DFT results

crystal, space group, functional, harmonic average of the effective mass of holes over crystal directions [m₀]
Ba2CdGe2O7, P-421m, PBEsol, 2.768
cadmium beryllium telluride Cd₄BeTe₅, "R3m, no. 160", PBEsol, 0.190